Simulation summary

## a single Zn adatom on Cu(111)
r2SCAN+rVV10 results
remark: this method missed its lab check on metal adatoms
adsorption energy from the free atom (negative if bound): -1.523 eV